Computed values

- ZrV3Ru4 [Im-3m]: PBEsol+DMFT largest persistent d-electron local moment in the paramagnet 0.550 μB, maximum instantaneous local moment of a d shell 1.942 μB, quasiparticle mass enhancement 1.438
- TiAlO3 [R-3], -0.5% biaxial strain in the (0001) plane: PBEsol+DMFT largest persistent d-electron local moment in the paramagnet 0.609 μB, maximum instantaneous local moment of a d shell 1.362 μB, quasiparticle mass enhancement 2.127